Calculated properties

r²SCAN run on Cd3V (Pm-3m, No. 221) finished: density ρ = 8.161 g/cm^3, average nearest-neighbour interatomic distance = 3.034 Å, a = 4.291 Å, average V-site bond length (12 nearest neighbors) = 3.034 Å